Calculated properties

## NiPbTeO6 (space group P-31c)
r2SCAN+U results
V_zz at the Pb nucleus: 20.5 ×10²¹ V/m²
EFG asymmetry (Pb): 0.00
V_zz at the Ni nucleus: -0.26 ×10²¹ V/m²
EFG asymmetry (Ni): 0.00
magnitude of C_Q(Ni): 1.02 MHz
highest NQR transition frequency for Ni: 0.510 MHz

## BaCuO2Br (space group Cmcm)
r²SCAN results
V_zz at the Br nucleus: 2.25 ×10²¹ V/m²
EFG asymmetry (Br): 0.03
magnitude of C_Q(Br): 16.8 MHz
highest NQR transition frequency for Br: 8.42 MHz

## Co2Zr5 (space group C2/c)
r²SCAN results
V_zz at the Co nucleus: 6.03 ×10²¹ V/m²
EFG asymmetry (Co): 0.75
magnitude of C_Q(Co): 61.2 MHz
highest NQR transition frequency for Co: 12.3 MHz

## Zn4WTi5 (space group P4/mmm)
r²SCAN results
V_zz at the W nucleus: 24.7 ×10²¹ V/m²
EFG asymmetry (W): 0.12

## InFe17O24 (space group Imm2)
r2SCAN+U results
V_zz at the In nucleus: -0.26 ×10²¹ V/m²
EFG asymmetry (In): 0.91
magnitude of C_Q(In): 4.93 MHz
highest NQR transition frequency for In: 0.764 MHz

## In3Co2La3 (space group P-62m)
r²SCAN results
V_zz at the La nucleus: 2.09 ×10²¹ V/m²
EFG asymmetry (La): 0.58
magnitude of C_Q(La): 10.4 MHz
highest NQR transition frequency for La: 2.15 MHz
V_zz at the Co nucleus: -2.07 ×10²¹ V/m²
EFG asymmetry (Co): 0.66

## Ni4V5P4 (space group I4/m)
r²SCAN results
V_zz at the Ni nucleus: -2.44 ×10²¹ V/m²
EFG asymmetry (Ni): 0.58
magnitude of C_Q(Ni): 9.56 MHz
highest NQR transition frequency for Ni: 5.04 MHz
V_zz at the P nucleus: 1.34 ×10²¹ V/m²
EFG asymmetry (P): 0.86

## Cu2Y3La (space group P4/mmm)
r²SCAN results
V_zz at the La nucleus: -11.8 ×10²¹ V/m²
EFG asymmetry (La): 0.00
magnitude of C_Q(La): 58.9 MHz
highest NQR transition frequency for La: 12.6 MHz
V_zz at the Cu nucleus: 0.49 ×10²¹ V/m²
EFG asymmetry (Cu): 0.00

## In2La4S (space group C2/m)
r²SCAN results
V_zz at the In nucleus: -3.63 ×10²¹ V/m²
EFG asymmetry (In): 0.22
magnitude of C_Q(In): 67.7 MHz
highest NQR transition frequency for In: 11.2 MHz
V_zz at the S nucleus: -0.53 ×10²¹ V/m²
EFG asymmetry (S): 0.22

## Mo2InYO8 (space group P-3m1)
r2SCAN+U results
V_zz at the Mo nucleus: 0.94 ×10²¹ V/m²
EFG asymmetry (Mo): 0.00
magnitude of C_Q(Mo): 0.497 MHz
highest NQR transition frequency for Mo: 0.149 MHz

## AgCu4Sr (space group Cmmm)
r²SCAN results
V_zz at the Sr nucleus: 5.86 ×10²¹ V/m²
EFG asymmetry (Sr): 0.56
magnitude of C_Q(Sr): 43.2 MHz
highest NQR transition frequency for Sr: 7.01 MHz
V_zz at the Ag nucleus: -13.3 ×10²¹ V/m²
EFG asymmetry (Ag): 0.68

## V2In3F9 (space group R-3c)
r2SCAN+U results
V_zz at the In nucleus: -4.90 ×10²¹ V/m²
EFG asymmetry (In): 0.89
magnitude of C_Q(In): 91.5 MHz
highest NQR transition frequency for In: 14.2 MHz
V_zz at the V nucleus: 8.05 ×10²¹ V/m²
EFG asymmetry (V): 0.00

## Pt8Zn2Ge (space group C2/m)
r²SCAN results
V_zz at the Zn nucleus: -3.07 ×10²¹ V/m²
EFG asymmetry (Zn): 0.28
magnitude of C_Q(Zn): 9.06 MHz
highest NQR transition frequency for Zn: 2.68 MHz
V_zz at the Ge nucleus: -8.35 ×10²¹ V/m²
EFG asymmetry (Ge): 0.29

## Cs3Ag3Ta2S8 (space group C2)
r2SCAN+rVV10 results
V_zz at the Ta nucleus: 3.12 ×10²¹ V/m²
EFG asymmetry (Ta): 0.24
magnitude of C_Q(Ta): 239 MHz
highest NQR transition frequency for Ta: 50.9 MHz

## Ca2NiN2 (space group I4/mmm)
r²SCAN results
V_zz at the Ca nucleus: 2.97 ×10²¹ V/m²
EFG asymmetry (Ca): 0.02
magnitude of C_Q(Ca): 2.93 MHz
highest NQR transition frequency for Ca: 0.628 MHz
V_zz at the Ni nucleus: -2.56 ×10²¹ V/m²
EFG asymmetry (Ni): 0.01

## ZnAgMg3 (space group Pmmn)
r²SCAN results
V_zz at the Ag nucleus: -4.79 ×10²¹ V/m²
EFG asymmetry (Ag): 0.98
V_zz at the Zn nucleus: 3.13 ×10²¹ V/m²
EFG asymmetry (Zn): 0.64
magnitude of C_Q(Zn): 9.22 MHz
highest NQR transition frequency for Zn: 2.59 MHz

## Zn2Hf2Mg (space group P4/mbm)
r²SCAN results
V_zz at the Mg nucleus: 0.65 ×10²¹ V/m²
EFG asymmetry (Mg): 0.00
magnitude of C_Q(Mg): 3.12 MHz
highest NQR transition frequency for Mg: 0.937 MHz
V_zz at the Hf nucleus: 20.2 ×10²¹ V/m²
EFG asymmetry (Hf): 0.16

## CdCuTl2F6 (space group I4/mmm)
r2SCAN+U results
V_zz at the Cd nucleus: -6.38 ×10²¹ V/m²
EFG asymmetry (Cd): 0.00

## AuPtPdBa6 (space group P-31c)
r²SCAN results
V_zz at the Ba nucleus: -6.62 ×10²¹ V/m²
EFG asymmetry (Ba): 0.89
magnitude of C_Q(Ba): 37.8 MHz
highest NQR transition frequency for Ba: 21.2 MHz
V_zz at the Pd nucleus: -0.56 ×10²¹ V/m²
EFG asymmetry (Pd): 0.00

## C13H15BrF4N2 (space group Cc)
r2SCAN+rVV10 results
V_zz at the Br nucleus: 1.76 ×10²¹ V/m²
EFG asymmetry (Br): 0.32
magnitude of C_Q(Br): 13.2 MHz
highest NQR transition frequency for Br: 6.69 MHz

## RbH5P2O8 (space group C2/c)
r²SCAN results
V_zz at the Rb nucleus: -4.22 ×10²¹ V/m²
EFG asymmetry (Rb): 0.80
magnitude of C_Q(Rb): 13.6 MHz
highest NQR transition frequency for Rb: 7.51 MHz
V_zz at the P nucleus: 2.40 ×10²¹ V/m²
EFG asymmetry (P): 0.95

## C13H16AgClN2 (space group P-1)
r2SCAN+rVV10 results
V_zz at the Ag nucleus: -24.4 ×10²¹ V/m²
EFG asymmetry (Ag): 0.50
V_zz at the Cl nucleus: 7.86 ×10²¹ V/m²
EFG asymmetry (Cl): 0.48
magnitude of C_Q(Cl): 15.5 MHz
highest NQR transition frequency for Cl: 8.05 MHz

## BaNiAs (space group Pnma)
r2SCAN+rVV10 results
V_zz at the Ba nucleus: -8.04 ×10²¹ V/m²
EFG asymmetry (Ba): 0.28
magnitude of C_Q(Ba): 45.9 MHz
highest NQR transition frequency for Ba: 23.2 MHz
V_zz at the Ni nucleus: 2.90 ×10²¹ V/m²
EFG asymmetry (Ni): 0.56

## NiMg2Na2H6 (space group Pnma)
r²SCAN results
V_zz at the Mg nucleus: 1.42 ×10²¹ V/m²
EFG asymmetry (Mg): 0.39
magnitude of C_Q(Mg): 6.81 MHz
highest NQR transition frequency for Mg: 1.99 MHz
V_zz at the Ni nucleus: -0.49 ×10²¹ V/m²
EFG asymmetry (Ni): 0.29